Simulation summary

According to GGA-PBEsol, ordered Cs0.5K0.5YCdN2 (I-42m) (-0.8% (001) biaxial strain) has an E_strained − E_unstrained of 1.514 meV atom⁻¹ and a ⟨σ∥⟩ (tension positive) of -1.259 GPa.

According to MACE-MPA-0+D3(BJ) (machine-learned potential), YInN2 (P4/nmm) (+0.75% (001) biaxial strain) has an E_strained − E_unstrained of 1.414 meV atom⁻¹ and a ⟨σ∥⟩ (tension positive) of 2.165 GPa.

At the PBE+D3 level, MgS (P63mc) (-1.2% biaxial strain in the (0001) plane) shows an E_strained − E_unstrained of 2.117 meV atom⁻¹ and a ⟨σ∥⟩ (tension positive) of -1.237 GPa.

At the PET-OMAD-S (machine-learned potential) level, tetragonal BaTiO3 (P4mm) (+1% biaxial strain in the (001) plane, other dimensions held) shows an E_strained − E_unstrained of 3.034 meV atom⁻¹ and a ⟨σ∥⟩ (tension positive) of 3.707 GPa.